First-principles data

At the transition-state theory on HSE06-D3(BJ)//r2SCAN+rVV10 level, the reaction O-H* + Ta(NtBu)(NMe2)3 → O-Ta(NHtBu)(NMe2)3* (Ta(NtBu)(NMe2)3 = (tert-butylimido)tris(dimethylamido)tantalum) at a full inhibitor layer of (dimethylamino)trimethylsilane (bound by SiMe3(NMe2) + H* → SiC3H9* + C2H7N; 2.8 per nm²), less one molecule per cell, on amorphous SiO2 surface with an OH density of 4.1 nm⁻² (1.45 nm² supercell, gas pressure 10 Pa) (remark: not checked against measurements; one patch of a glass that a learned potential made; the product can fall back, so it assumes a further step that takes 1 s; the slab has a lower form; with estimated vibrations) shows a base-10 logarithm of the per-site net rate in s⁻¹ at 150 °C, assuming no competing reactions of -4.9, a base-10 logarithm of the per-site net rate in s⁻¹ at 250 °C, assuming no competing reactions of -7.3 and a base-10 logarithm of the per-site net rate in s⁻¹ at 350 °C, assuming no competing reactions of -8.9.